Simulation summary

[r²SCAN+SOC] Mo5Ir [Cmmm]: formation energy from the elements = 0.1 eV per atom
[DFT-HSE06] HfSi5C4Ge2 [P3m1]: formation energy from the elements = 0.2 eV per atom
[optB86b-vdW] Y3Sc2GaN6 [C2/m] (remark: doubtful: it includes the strain energy of another functional's geometry): formation energy from the elements = -1.6 eV per atom
[r²SCAN+rVV10] TaNiGa [P-6m2] (remark: doubtful: it includes the strain energy of another functional's geometry): formation energy from the elements = -0.3 eV per atom
[BEEF-vdW] Mg7In [P-6m2]: formation energy from the elements = 0.0 eV per atom
[MACE-MPA-0 (machine-learned potential)] TeSO4 [Ima2]: formation energy from the elements = -1.2 eV per atom
[r²SCAN+SOC] Nb2Ga5Pd [C222]: formation energy from the elements = -0.3 eV per atom
[DFT-HSE06] NaGaIn2Br6 [R-3]: formation energy from the elements = -1.0 eV per atom
[LAK] Sc4P3S [Pm-3m] (remark: doubtful: it includes the strain energy of another functional's geometry): formation energy from the elements = -1.8 eV per atom
[BLYP] Na3Cd2Cl7 [I4/mmm] (remark: doubtful: it includes the strain energy of another functional's geometry): formation energy from the elements = -1.4 eV per atom
[DFT-PBEsol] OsPt4 [I4/m]: formation energy from the elements = 0.1 eV per atom
[DFT-r2SCAN] Pb4CGe3 [Amm2]: formation energy from the elements = 0.5 eV per atom